Task: estimate the TM result for Ba₂ScZrO₆ (No. 225).
Answer: density of states within about 0.4 eV of the Fermi level 0.721 states/eV per atom